First-principles data

We ran rev-vdW-DF2 on CCCHCHCO* on Ir(100) and found that its shortest bond from adsorbate C to surface Ir is 2.00 Å, its longest C-C bond length within the adsorbate is 1.51 Å, its C-H bond length within the adsorbate is 1.10 Å and its C-O bond length within the adsorbate is 1.20 Å.